First-principles data

one H2 molecule on free-standing nanoporous graphene (a C10 unit of two fused rings removed, 8 edge atoms each passivated by one H) was studied in HSE06-D3(BJ) on r2SCAN+rVV10 geometries (remark: r2SCAN+rVV10 missed its lab check on the few such cases measured; partly strain, at r2SCAN+rVV10's lattice constant), where its energy at the translocation transition state relative to the isolated gas species and membrane equals 0.074 eV and its through-plane migration barrier (physisorbed state → TS) equals 0.148 eV. a single O2 molecule on suspended 1H-MoS2 monolayer with two V_S, upper and lower face, at the nearest possible sites was studied in RPBE-D3(0) on r2SCAN+rVV10 geometries (remark: r2SCAN+rVV10 missed its lab check on the few such cases measured; one such state, which may not be the lowest), where its reaction energy for dissociative chemisorption from the gas phase equals -7.69 eV.